DFT results

ωB97M(2)//PBE0-D3(BJ) predicts that the gas-phase reaction AlEt2Cl + HF → AlEt2F + HCl has an enthalpy of reaction at 298 K of -19.9 kJ mol⁻¹.
rev-vdW-DF2//PBE0-D3(BJ) predicts that the gas-phase reaction Pt(CH3)2(CO)2 → Pt(CH3)2(CO) + CO (remark: not checked against measurements) has an enthalpy of reaction at 298 K of 143.8 kJ mol⁻¹.
PW6B95-D3(BJ)//ωB97X-D3(BJ) gives the gas-phase addition MoO2F2 + CH4 → Mo(CH3O)(OH)F2 (remark: not checked against measurements) a ΔH_rxn at 298 K of 142.2 kJ mol⁻¹.
PW6B95-D3(BJ)//ωB97X-D3(BJ) predicts that the gas-phase abstraction Ni(dmap)2 + H → Ni(CH3N(CH3)CH2C(CH3)O)(dmap) + H2 (dmap: 1-dimethylamino-2-propoxide) (remark: the same calculation in ωB97M-V missed its lab check on transition metals' reaction enthalpies) has a ΔH_rxn at 298 K of -102.3 kJ mol⁻¹.
ωB97M(2)//PBE0-D3(BJ) gives the gas-phase reaction Rh(Me-amd)(CO)2 + H2 → RhH(CO)2 + HMe-amd (Me-amd: N,N'-dimethylacetamidinato) (remark: not checked against measurements) an enthalpy of reaction at 298 K of 143.4 kJ mol⁻¹.
PBE0-D3(BJ) gives the gas-phase reaction InEt2(hmds) + H2O → InEt2(OH) + SiMe3(NHSiMe3) (hmds: bis(trimethylsilyl)amido) (remark: not checked against measurements) an enthalpy of reaction at 298 K of 3.3 kJ mol⁻¹ and a molar reaction entropy Δ_rS_m at 298 K and 1 bar of 52 J/(mol K).
ωB97M(2)//PBE0-D3(BJ) gives the gas-phase reaction SiH3(NsBu2) → SiH2 + HNsBu2 (remark: not checked against measurements) an enthalpy of reaction at 298 K of 265.3 kJ mol⁻¹.
PW6B95-D3(BJ)//ωB97X-D3(BJ) predicts that the gas-phase reaction HN(CH3)2 + Si(CH3)(OSiH3)3 → CH4 + Si(OSiH3)3(N(CH3)2) (second reactant: a molecular model of a methyl; surface modeled: a low-k organosilicate) (remark: not checked against measurements) has a ΔH_rxn at 298 K of -65.6 kJ mol⁻¹.
CCSD(T)//PBE0-D3(BJ) gives the gas-phase reaction In(OiPr) → InH + Me2CO (remark: not checked against measurements) an enthalpy of reaction at 298 K of 152.8 kJ mol⁻¹.
ωB97M(2)//PBE0-D3(BJ) predicts that the gas-phase reaction Ge(acac)2 + H2O → Ge(OH)(acac) + Hacac (acac: acetylacetonato) (remark: not checked against measurements) has an enthalpy of reaction at 298 K of 5.9 kJ mol⁻¹.
CCSD(T)//PBE0-D3(BJ) gives the gas-phase reaction YCl3 + H2O → YCl2(OH) + HCl (remark: not checked against measurements) an enthalpy of reaction at 298 K of 35.7 kJ mol⁻¹.
ωB97M(2)//PBE0-D3(BJ) gives the gas-phase reaction Zr(NMe2)3(NiPr2) → Zr(NHiPr)(NMe2)3 + propene (remark: not checked against measurements) an enthalpy of reaction at 298 K of 77.7 kJ mol⁻¹.
ωB97M-V//PBE0-D3(BJ) gives the gas-phase reaction Ru(C6H6)(chd) → Ru(chd) + C6H6 (chd: 1,3-cyclohexadiene) (remark: not checked against measurements; unsure, as CCSD(T) disagrees) an enthalpy of reaction at 298 K of 298.5 kJ mol⁻¹.
ωB97M-V//PBE0-D3(BJ) predicts that the gas-phase reaction Ba(OMe)2 → BaH(OMe) + HCHO (remark: not checked against measurements) has an enthalpy of reaction at 298 K of 248.9 kJ mol⁻¹, a Gibbs free energy of reaction at 298 K and 1 bar of 209 kJ mol⁻¹, a Gibbs free energy of reaction at 500 K and 1 bar of 180 kJ mol⁻¹ and a Gibbs free energy of reaction at 700 K and 1 bar of 150 kJ mol⁻¹.
CCSD(T)//ωB97X-D3(BJ) gives the reaction HfF4(g) + SiH2Cl2(g) → Hf(SiHCl2)F3(g) + HF(g) (remark: not checked against measurements) a ΔH_rxn at 298 K of 218.0 kJ mol⁻¹.
rev-vdW-DF2//PBE0-D3(BJ) predicts that the gas-phase reaction Rh(cod)Cp → RhCp + cod (cod: 1,5-cyclooctadiene) (remark: not checked against measurements) has an enthalpy of reaction at 298 K of 386.8 kJ mol⁻¹.
ωB97M(2)//PBE0-D3(BJ) predicts that the gas-phase reaction As(NEt2)3 → As(NHEt)(NEt2)2 + C2H4 (remark: not checked against measurements) has an enthalpy of reaction at 298 K of 75.6 kJ mol⁻¹.
r2SCAN-D4//PBE0-D3(BJ) gives the gas-phase reaction SnH3(NiPr2) → SnH4 + iPrN=CMe2 (remark: not checked against measurements) an enthalpy of reaction at 298 K of 45.2 kJ mol⁻¹.
ωB97M-V//PBE0-D3(BJ) in PySCF gives the gas-phase reaction Al(C2H5)2(CH3) → Al(C2H5)2 + CH3 (remark: not checked against measurements) an enthalpy of reaction at 298 K of 355.3 kJ mol⁻¹.
PBE0-D3(BJ)//ωB97X-D3(BJ) gives the gas-phase ligand exchange TiBr4 + SiH2I2 → TiBr3I + SiH2BrI (remark: not checked against measurements) a ΔH_rxn at 298 K of 1.5 kJ mol⁻¹.
ωB97M-V//PBE0-D3(BJ) gives the gas-phase reaction Co(MeCp)(CO)2 + NH3 → Co(NH2)(CO)2 + MeCpH (remark: not checked against measurements; unsure, as CCSD(T) disagrees; a ground state's spin is unsure) an enthalpy of reaction at 298 K of 172.3 kJ mol⁻¹, a Gibbs free energy of reaction at 298 K and 1 bar of 151 kJ mol⁻¹, a Gibbs free energy of reaction at 500 K and 1 bar of 136 kJ mol⁻¹ and a Gibbs free energy of reaction at 700 K and 1 bar of 120 kJ mol⁻¹.
ωB97M(2)//PBE0-D3(BJ) gives the gas-phase reaction Ni(hfac)2 + H2O → Ni(OH)(hfac) + Hhfac (hfac: hexafluoroacetylacetonato) (remark: not checked against measurements; a ground state's spin is unsure) an enthalpy of reaction at 298 K of 118.6 kJ mol⁻¹.
r2SCAN-D4//ωB97X-D3(BJ) predicts that the gas-phase reaction Si(CH3)3(OCH3) + Si(NH2)(OSiH3)3 → Si(CH3)3(NHSi(OSiH3)3) + CH3OH (second reactant: a molecular model of an amino group on oxide; surface modeled: silicon oxynitride) (remark: not checked against measurements) has a ΔH_rxn at 298 K of 31.6 kJ mol⁻¹.
ωB97M(2)//PBE0-D3(BJ) predicts that the gas-phase reaction Hf(tBu)4 → HfH(tBu)3 + Me2C=CH2 (remark: not checked against measurements) has an enthalpy of reaction at 298 K of 99.6 kJ mol⁻¹.
RPBE//PBE0-D3(BJ) predicts that the gas-phase reaction Rh(MeCp)(chd) → Rh(chd) + MeCp (chd: 1,3-cyclohexadiene) (remark: not checked against measurements; a structure keeps a stray imaginary mode) has an enthalpy of reaction at 298 K of 363.2 kJ mol⁻¹.
ωB97M-V//PBE0-D3(BJ) predicts that the gas-phase reaction P(NMe2)3 + HF → PF(NMe2)2 + HNMe2 (remark: not checked against measurements) has an enthalpy of reaction at 298 K of -52.3 kJ mol⁻¹, a Gibbs free energy of reaction at 298 K and 1 bar of -65 kJ mol⁻¹, a Gibbs free energy of reaction at 500 K and 1 bar of -74 kJ mol⁻¹ and a Gibbs free energy of reaction at 700 K and 1 bar of -82 kJ mol⁻¹.
CCSD(T)//ωB97X-D3(BJ) gives RuOF4 + SiH3 → RuOF3 + SiH3F (abstraction, gas phase) (remark: the same calculation in ωB97M-V missed its lab check on transition metals' reaction enthalpies) a ΔH_rxn at 298 K of -339.9 kJ mol⁻¹.
PW6B95-D3(BJ)//ωB97X-D3(BJ) predicts that the gas-phase ligand exchange SiH3N(CH3)2 + AlH(CH3)2 → SiH4 + Al(N(CH3)2)(CH3)2 (remark: not checked against measurements) has a ΔH_rxn at 298 K of -53.1 kJ mol⁻¹.
ωB97M-V//PBE0-D3(BJ) predicts that the gas-phase reaction SiCl3OCH3 → SiHCl3 + HCHO has an enthalpy of reaction at 298 K of 199.7 kJ mol⁻¹.
r2SCAN-D4//ωB97X-D3(BJ) predicts that the gas-phase reaction Hf(CH3O)3Cp + SiH(NH2)3 → HfH(CH3O)2Cp + Si(NH2)3(OCH3) (second reactant: a molecular model of a hydride on nitride; surface modeled: silicon nitride) (remark: not checked against measurements) has a ΔH_rxn at 298 K of 34.2 kJ mol⁻¹.
PBE0-D3(BJ) predicts that the gas-phase reaction Al(CH3CH(CH2)CH3)2(hfac) → AlH(CH3CH(CH2)CH3)(hfac) + CH3C(CH2)CH3 (hfac: hexafluoroacetylacetonate) (remark: not checked against measurements) has an enthalpy of reaction at 298 K of 115.3 kJ mol⁻¹ and a ΔrS at 298 K, 1 bar of 186 J/(mol K).
r2SCAN-D4//ωB97X-D3(BJ) gives the gas-phase reaction MoOF4 + Si(NH2)3 → MoOF3 + SiF(NH2)3 (second reactant: a molecular model of a K centre, which is a threefold Si with an unpaired electron; surface modeled: silicon nitride) (remark: not checked against measurements; the pair has a much lower bound form, so the molecule may stay on the site instead) a ΔH_rxn at 298 K of -199.3 kJ mol⁻¹.